Computed values

[GGA-PBEsol] SnP2 (space group Pa-3): heat of formation = -0.03 eV atom⁻¹
[rev-vdW-DF2] GeSc2S2Te2 (space group R3m, no. 160): volume = 26.3 A^3/atom
[LDA] VTiSi4 (space group F222, no. 22), +2% biaxial strain in the (100) plane: D(E) averaged from about 0.2 eV below to about 0.2 eV above EF = 0.373 states/eV per atom
[PBE+U] InCa2EuN3 (space group Cmcm, no. 63): a = 9.295 Å, lattice constant b = 10.41 Å, length of lattice vector c = 5.205 Å
[GGA-PBEsol] ordered Mg0.5Zn0.5O (space group P3m1, no. 156): structural energy difference relative to the R3m form = -15.16 meV atom⁻¹
[PW91] L12 AuPd3 (space group Pm-3m, no. 221), +2% biaxial strain in the (110) plane, other dimensions held: calculated bandgap = 0.00 eV
[WC] CdPb4S4Se (space group Cm, no. 8) (remark: doubtful: it includes the strain energy of another functional's geometry): heat of formation = -0.54 eV atom⁻¹
[GGA-PBE] Sr2In2SnPb (space group P3m1): heat of formation = -0.44 eV atom⁻¹